crystal; space group; theory; calculated Eg^dir [eV]
IF3; Cmc21; HSE06@PBE; 3.339